Simulation summary

r²SCAN+SOC predicts that ZrTaPtGe$_{2}$ [Cm] (remark: doubtful: it includes the strain energy of another functional's geometry) has an excess enthalpy over a mechanical mixture of C2/m Zr$_{2}$PtGe$_{2}$ and C2/m Ta$_{2}$PtGe$_{2}$ of 27.47 meV per atom.